DFT results

Crystal; Case; Theory; Remark; Result
dissociation step *CH3OH → *CH3 + *OH on the (100) facet of Rh; -; harmonic transition-state theory on optB88-vdW//rev-vdW-DF2; the same calculation in rev-vdW-DF2 missed its lab check on barriers; "log10 of the forward rate constant in s⁻¹ (200 °C) -1.5; log10 of the forward rate constant in s⁻¹ (300 °C) 1.0; log10 of the forward rate constant in s⁻¹ (400 °C) 2.7; log10 of the backward rate constant in s⁻¹ (300 °C, per site at unit coverages) -3.8; log10 of the reaction probability per collision from the gas (300 °C) -9.0"
the reaction N2O* → N2* + O* on Ru(0001) precovered with 2.0 CH2CHCHCH2 per nm²; 1.02 nm² cell; harmonic transition-state theory on rev-vdW-DF2; this method missed its lab check on clean surfaces' barriers; "log10 of the forward rate constant in s⁻¹ (200 °C) 11.7; log10 of the forward rate constant in s⁻¹ (300 °C) 12.0; log10 of the forward rate constant in s⁻¹ (400 °C) 12.2; log10 of the backward rate constant in s⁻¹ (300 °C, per site at unit coverages) -12.0; log10 of the reaction probability per collision from the gas (300 °C, if the layer doesn't block it) 0.0"
reaction MoHCp(CO)3* → MoCp(CO)3* + H* on Mo(110) precovered with 11.4 O per nm²; supercell area of 1.75 nm²; harmonic transition-state theory on rev-vdW-DF2; "this method missed its lab check on clean surfaces' barriers; a bond is so stretched that an adsorbate may be little more than its pieces; it may split as it lands; the layer has a lower arrangement that the search missed; may be too fast, as any rise to the separated fragments isn't counted"; "log10 of the forward rate constant in s⁻¹ (200 °C) 5.9; log10 of the forward rate constant in s⁻¹ (300 °C) 7.2; log10 of the forward rate constant in s⁻¹ (400 °C) 8.0"
the reaction Ir(CO)3* → Ir(CO)2* + CO* on Ir(100); -; harmonic transition-state theory on rev-vdW-DF2; this method missed its lab check on barriers; "log10 of the forward rate constant in s⁻¹ (200 °C) 11.8; log10 of the forward rate constant in s⁻¹ (300 °C) 12.2; log10 of the forward rate constant in s⁻¹ (400 °C) 12.4; log10 of the backward rate constant in s⁻¹ (300 °C, per site at unit coverages) 8.9"
the reaction Al(CH3)3Cl* → Al(CH3)2Cl* + CH3* on Al/Cu-terminated η2-CuAl(001) (axes b < c < a); -; harmonic transition-state theory on rev-vdW-DF2; "this method missed its lab check on barriers; further bonds break past the saddle"; "log10 of the forward rate constant in s⁻¹ (200 °C) 10.7; log10 of the forward rate constant in s⁻¹ (300 °C) 10.8; log10 of the forward rate constant in s⁻¹ (400 °C) 11.0; log10 of the backward rate constant in s⁻¹ (300 °C, per site at unit coverages) 4.6"
Mo(HBr)(NH)Br3* → Mo(NH)Br3* + HBr* on the Mo/N-terminated β-Mo2N(001) surface; -; harmonic transition-state theory on RPBE//rev-vdW-DF2; -; "log10 of the forward rate constant in s⁻¹ (200 °C) 3.1; log10 of the forward rate constant in s⁻¹ (300 °C) 4.9; log10 of the forward rate constant in s⁻¹ (400 °C) 6.2"
reaction Hf(N(CH3)2)Cp(NH)* → Hf(N(CH3)2)(Cp)* + NH* on Hf/N-terminated HfN(100); -; harmonic transition-state theory on r²SCAN+rVV10//rev-vdW-DF2; the same calculation in rev-vdW-DF2 missed its lab check on barriers; "log10 of the forward rate constant in s⁻¹ (200 °C) -8.6; log10 of the forward rate constant in s⁻¹ (300 °C) -4.8; log10 of the forward rate constant in s⁻¹ (400 °C) -2.2; log10 of the backward rate constant in s⁻¹ (300 °C, per site at unit coverages) 8.1"
H loss from cyclo[CH2CH2CH2CH2CHCH]* to the surface, giving cyclo[CH2CH2CH2CHCHCH]* + H*, on Al/Ru-terminated RuAl(110); -; harmonic transition-state theory on r²SCAN+rVV10//rev-vdW-DF2; "the same calculation in rev-vdW-DF2 missed its lab check on barriers; the slab's lower magnetic state isn't used"; "log10 of the forward rate constant in s⁻¹ (200 °C) 12.9; log10 of the forward rate constant in s⁻¹ (300 °C) 12.9; log10 of the forward rate constant in s⁻¹ (400 °C) 12.8; log10 of the backward rate constant in s⁻¹ (300 °C, per site at unit coverages) 6.6; log10 of the reaction probability per collision from the gas (300 °C) 0.0"
reaction Cu(acac)2* + H* → Cu(acac)* + Hacac* on Al-terminated θ-CuAl2(001) precovered with 16.4 H per nm²; 1.83 nm² cell, Hacac: acetylacetone (enol), acac: acetylacetonate; harmonic transition-state theory on r²SCAN+rVV10//rev-vdW-DF2; "the same calculation in rev-vdW-DF2 missed its lab check on clean surfaces' barriers; the surface itself rearranges; the layer rearranges into a higher form than its reference, and a lower one may exist; may include a further rebuilding of the surface; only an estimate, as no saddle converged; may be too fast, as any rise to the separated fragments isn't counted; further bonds break past the saddle"; "log10 of the forward rate constant in s⁻¹ (200 °C, per site at unit coverages) -6.0; log10 of the forward rate constant in s⁻¹ (300 °C, per site at unit coverages) -2.5; log10 of the forward rate constant in s⁻¹ (400 °C, per site at unit coverages) -0.1"
SiH2I* → SiHI* + H* on Co/Si-terminated CoSi2(110); -; harmonic transition-state theory on rev-vdW-DF2; this method missed its lab check on barriers; "log10 of the forward rate constant in s⁻¹ (200 °C) 11.8; log10 of the forward rate constant in s⁻¹ (300 °C) 12.0; log10 of the forward rate constant in s⁻¹ (400 °C) 12.1; log10 of the backward rate constant in s⁻¹ (300 °C, per site at unit coverages) 12.0"
reaction Si2H6* + F* → SiH3SiH2* + HF* on Si-terminated tetragonal MoSi2(112) precovered with 14.5 F per nm²; supercell area of 1.24 nm²; harmonic transition-state theory on rev-vdW-DF2; "this method missed its lab check on clean surfaces' barriers; the surface itself rearranges; the layer rearranges into a lower form than its reference; the layer has a lower arrangement that the search missed; the barrier may be too high, as the path starts above the reactants' lowest state; the layer rearranges into a higher form than its reference, and a lower one may exist; may include a further rebuilding of the surface"; "log10 of the forward rate constant in s⁻¹ (200 °C, per site at unit coverages) -16.8; log10 of the forward rate constant in s⁻¹ (300 °C, per site at unit coverages) -11.7; log10 of the forward rate constant in s⁻¹ (400 °C, per site at unit coverages) -8.1"